DFT results

the gas-phase oxidative addition Ru(tmm)(CO)2 + HI → RuH(tmm)I(CO)2 (tmm: trimethylenemethane) was studied in ωB97M-V//ωB97X-D3(BJ) (remark: this method missed its lab check on transition metals' reaction enthalpies; a species has a lower, rearranged form; a species is a high-lying triplet, not what would really form), where its H(products) − H(reactants) at 298 K equals 32.9 kJ mol⁻¹, its ΔG_rxn (100 °C, 1 bar) equals 77.0 kJ mol⁻¹, its ΔG_rxn (200 °C, 1 bar) equals 89.2 kJ mol⁻¹, its ΔG_rxn (300 °C, 1 bar) equals 101.2 kJ mol⁻¹ and its ΔG_rxn (400 °C, 1 bar) equals 113.1 kJ mol⁻¹.

Pmn21-HfO2 (polar orthorhombic) as a freestanding (110) slab 8 cation layers thick (clean slab, indexed to a 3.4 × 5.1 × 3.8 Å bulk cell) was studied in r²SCAN+rVV10 (remark: not checked against measurements), where its effective co-ordination number of cation layer 1, counting inwards from each face and averaging the two equals 5.65, its effective co-ordination number of cation layer 2, counting inwards from each face and averaging the two equals 6.7, its effective co-ordination number of cation layer 3, counting inwards from each face and averaging the two equals 6.7 and its effective co-ordination number of cation layer 4, counting inwards from each face and averaging the two equals 6.7.

Within transition-state theory on optB88-vdW//r²SCAN+rVV10, the reaction HfCl4 → HfCl3* + Cl* at a full inhibitor layer of methanethiol (bound by MeSH → CH3S* + ½ H2; 8.1 per nm²) on clean W(110) (1.48 nm² supercell, gas pressure 10 Pa) (remark: not checked against measurements; other bonds change too; the inhibitors move aside, over an unknown barrier; with estimated vibrations) is found to have a log10 of the forward turnover frequency in s⁻¹ at 250 °C, neglecting the reverse reaction of 4.1.

Within r2SCAN, an added fluorine atom in amorphous WN (in one cell, at the highest saddle of the easiest endless path, with nearby atoms W 2.05, N 2.26, N 2.30, W 2.40, W 2.45 Å away, without zero-point energy) (remark: not checked against measurements; for H in metallic glasses such barriers are mostly above the measured ones; a learned potential made the glass) is found to have an E_a for permeation from F2(g) per atom of 0.23 eV and a diffusion activation energy of 2.99 eV.

Within scalar-relativistic MP2, the strontium–rhodium neutral-atom pair in isolation (zero of energy at infinitely separated atoms, lowest electronic state obtained) (remark: not checked against measurements) is found to have an interaction energy at a separation of 0.45 Å of 3486.1 eV, an interaction energy at a separation of 0.5 Å of 2501.8 eV, an interaction energy at a separation of 0.6 Å of 1401.4 eV, an interaction energy at a separation of 0.7 Å of 841.7 eV, an interaction energy at a separation of 0.8 Å of 513.6 eV and an interaction energy at a separation of 0.9 Å of 309.2 eV.

Within HSE06 at r²SCAN's lattice, P_O in monoclinic InGaZnO4 (P2/m) (Ga and Zn ordered in rows, charge +1, C1 but nearly Cs symmetry, local vibrational mode: the only one, mainly a stretch of O-P) (remark: its lab check passed, but had no case like this; the structure may be metastable in r2SCAN; may lie within the host's longitudinal optical band) is found to have a wave number within the harmonic approximation of 758 cm-1.

atomic H adsorbed on Ru(0001) precovered with 11.8 Si per nm² (1.02 nm² cell) was studied in optB88-vdW//rev-vdW-DF2 (remark: the same calculation in rev-vdW-DF2 missed its lab check on clean surfaces; the surface itself rearranges; the layer rearranges into a lower form than its reference), where its formation energy relative to H2(g) equals -0.69 eV and its change in adsorption energy relative to the clean surface (positive = weaker binding) equals -0.14 eV.

Within r²SCAN-D4//ωB97X-D3(BJ), gas-phase GaBrI fragmenting into GaI and atomic bromine (remark: not checked against measurements) is found to have a bond dissociation energy at 0 K of 1.91 eV.